First-principles data

distrontium rhodate in I4$_{1}$/acd by DFT (r2SCAN) => Sr 4d PDOS at E$_{F}$ (states/eV/Sr atom) 0.041, Rh 4d PDOS at E$_{F}$ (states/eV/Rh atom) 1.48, O 2p PDOS at E$_{F}$ (states/eV/O atom) 0.24
Ra$_{2}$I$_{3}$Br in C2/m by r2SCAN+rVV10 => formation energy -2.13 eV atom⁻¹
ScZrFeSi$_{2}$ in C2/m by DFT (r2SCAN) => density of states at the Fermi energy 0.42 per eV per atom
dysprosium trihydride in P-3c1 by hybrid DFT (HSE06) (remark: 4f levels left out) => calculated band gap 0.22 eV
SrMgPd$_{2}$Ga$_{2}$ in P-3m1 by DFT (r2SCAN) => mean Sr Bader volume 20.5 Å3, mean Mg Bader volume 5.9 Å3, mean Pd Bader volume 26.7 Å3, mean Ga Bader volume 21.4 Å3
Li$_{4}$TeO$_{5}$ in P-1 by r2SCAN shifted to the HSE06 gap => RI (long-wavelength limit) 1.78, ε$_{inf}$ 3.17, RI at 589 nm 1.80, optical birefringence (λ → ∞) 0.030, Δn(589 nm) 0.033, Abbe coefficient 48
YbFeTeO$_{6}$ in P-31c by r2SCAN+U => magnetic moment at the Yb site -0.91 μ_B, magnetic moment at the Fe site 4.01 μ_B, magnetic moment at the O site 0.09 μ_B
Sc$_{2}$NiAu in Fm-3m by DFT (r2SCAN) => average partial charge on scandium by Bader partitioning 1.59 e, average partial charge on nickel by Bader partitioning -1.23 e, average partial charge on gold by Bader partitioning -1.95 e